DFT results

## Ca1 Se5 Si2 (Cmce)
DFT-r2SCAN results
bulk elastic modulus: 25 GPa

## Cs3Ce(PO4)2 (P-3m1)
r2SCAN+U results
bulk elastic modulus: 54 GPa

## cubic Zr2C (Fd-3m)
DFT-r2SCAN results
bulk elastic modulus: 133 GPa

## VMo7Ge4Si12 (P4/mmm)
DFT-r2SCAN results
bulk elastic modulus: 201 GPa